Simulation summary

- ilmenite-type zinc metagermanate: AFQMC on cohesion (with the RPA's size correction) auxiliary-field QMC cohesive energy E_coh 4.549 eV per atom, relative correlation contribution to the cohesive energy 43 %
- RbNaZn3O4 (space group Cm): AFQMC on cohesion (with the RPA's size correction) auxiliary-field QMC cohesive energy E_coh 3.51 eV per atom, relative correlation contribution to the cohesive energy 43 %
- monoclinic BaP3 (barium phosphide) (space group C2/m, monoclinic): AFQMC on cohesion (with the RPA's size correction) auxiliary-field QMC cohesive energy E_coh 3.91 eV per atom, relative correlation contribution to the cohesive energy 51 %
- tetragonal AgIn3As2S2 (space group P-4m2, tetragonal): AFQMC on cohesion (with the RPA's size correction) auxiliary-field QMC cohesive energy E_coh 3.257 eV per atom, relative correlation contribution to the cohesive energy 47 %
- tetragonal CuCd2InSe4 (copper cadmium indium selenide) (space group I-42m, tetragonal): AFQMC on cohesion (with the RPA's size correction) auxiliary-field QMC cohesive energy E_coh 3.02 eV per atom, relative correlation contribution to the cohesive energy 44 %
- K2HgSnS4 (space group I-42m): AFQMC on cohesion (with the RPA's size correction) auxiliary-field QMC cohesive energy E_coh 3.114 eV per atom, relative correlation contribution to the cohesive energy 43 %
- tetragonal K3AsO4 (space group I-42m, tetragonal): AFQMC on cohesion (with the RPA's size correction) auxiliary-field QMC cohesive energy E_coh 3.957 eV per atom, relative correlation contribution to the cohesive energy 45 %
- rhombohedral BaAl2O(BO3)2 (space group R32, rhombohedral): AFQMC on cohesion (with the RPA's size correction) auxiliary-field QMC cohesive energy E_coh 6.46 eV per atom, relative correlation contribution to the cohesive energy 27 %
- tetragonal ordered Sn0.5Ge0.5S2 (space group I-4, tetragonal): AFQMC on cohesion (with the RPA's size correction) auxiliary-field QMC cohesive energy E_coh 3.67 eV per atom, relative correlation contribution to the cohesive energy 46.8 %
- PbMg2F6 (space group P-31m): AFQMC on cohesion (with the RPA's size correction) auxiliary-field QMC cohesive energy E_coh 4.673 eV per atom, relative correlation contribution to the cohesive energy 27 %
- α-tellurium dioxide: AFQMC on cohesion (with the RPA's size correction) auxiliary-field QMC cohesive energy E_coh 3.66 eV per atom, relative correlation contribution to the cohesive energy 68 % [lab value: cohesive energy 3.57 eV per atom (heats of formation)]
- NaCuS2 (space group Cccm): AFQMC on cohesion (with the RPA's size correction) auxiliary-field QMC cohesive energy E_coh 3.25 eV per atom, relative correlation contribution to the cohesive energy 53 %